{"compound": "hexagonal ordered Si0.5Ge0.5", "space_group": "P-6m2, No. 187", "system": "+0.75% biaxial strain parallel to (10-10)", "method": "GFN1-xTB (tight binding)", "volume per atom [Å³ per atom]": 23.4}